DFT results

Calculations on the reaction MoO2Cl2 → MoO2Cl* + Cl* on amorphous InGaZnO4 with 6.9 OH per nm² (1.16 nm² cell) with r2SCAN+rVV10 (remark: one patch of a glass that a learned potential made; the slab has a lower form) yield an interatomic distance across the newly formed Mo–O bond in the relaxed product of 1.85 Å and an interatomic distance across the newly formed Cl–Ga bond in the relaxed product of 2.18 Å.